Task: estimate the DD-PBE0 on HSE06 geometries result for Sr on Ga's site in wurtzite GaN (P63mc) (charge 0, spin 1/2, about Cs symmetry, nucleus: Ga with 4 N at 1.92 to 1.96 Å, 1.96 Å from the atom with the most spin, mean of 2 alike) (remark: the isotropic part lacks core polarization).
Answer: isotropic hyperfine parameter a(⁶⁹Ga) -80.1 MHz and ⁶⁹Ga anisotropic hyperfine parameter b (A∥ = a + 2b) -1.22 MHz

Task: estimate the PBEsol on HSE06 geometries result for a Hf-for-Ga substitution adjacent to a Mg-for-Ga substitution in β-Ga2O3 (charge +1, spin 1/2, on the Ga site with 6 O at a mean 2.00 Å and the Ga site with 6 O at a mean 2.00 Å, about C1 symmetry, nucleus: Ga with 4 O at 1.81 to 1.92 Å, 1.92 Å from the atom with the most spin) (remark: the isotropic part lacks core polarization).
Answer: isotropic hyperfine parameter a(⁶⁹Ga) -56.8 MHz and ⁶⁹Ga anisotropic hyperfine parameter b (A∥ = a + 2b) 1.79 MHz

Q: What does PBEsol on HSE06 geometries give for a Ga-on-As antisite defect adjacent to a S-for-As substitution in GaAs (charge 0, spin 1/2, about C1 symmetry, nucleus: Ga with 4 Ga at 2.37 to 2.52 Å, part of the defect and with the most spin) (remark: sensitive to the k-mesh; the isotropic part lacks core polarization)?
A: The isotropic hyperfine parameter a(⁶⁹Ga) is -11.1 MHz and the ⁶⁹Ga anisotropic hyperfine parameter b (A∥ = a + 2b) is 60.5 MHz.